Simulation summary

Calculations on the (213) surface of CuAu (I41/amd) with r2SCAN meta-GGA yield a workfunction of 4.78 eV.
With r2SCAN+rVV10, we obtain for BaB$_2$C$_5$ (100) (#38) a workfunction of 1.98 eV.
Calculations on the (11-20) surface of HfSn2 (P6222) with r2SCAN meta-GGA yield a workfunction of 4.06 eV.
With r2SCAN+rVV10, we obtain for NbSr$_2$O$_4$ (102) (#139) a workfunction of 2.78 eV.